Calculated properties

Q: What does HSE06 ΔSCF on r2SCAN geometries give for an In atom (with a share of the trapped electrons; neighbours O at 2.12, 2.23, 2.36 and 2.37 Å; nearest metal Zn at 2.66 Å; 3.88 Å from the defect) at an O vacancy with one H 6.0 Å away (charge -1; as H on metal; the missing O was bonded to 1 In and 2 Ga; the metals nearest to the vacant site are In at 2.0 Å, Zn at 2.3 Å, Ga at 2.5 Å, Ga at 3.0 Å and In at 3.1 Å) in amorphous phase of In-Ga-Zn-O with 2:3:1 cation stoichiometry (remark: not checked against measurements; a learned potential made the glass; it may ionize in a larger cell; metals trap two of the electrons, and in HSE06 such forms are almost never as stable as charge +1; without the cell's charged background, about 0.2 eV higher per unit of positive charge)?
A: The ΔBE(In 3d) relative to the In mean in the defect-free film is -0.39 eV.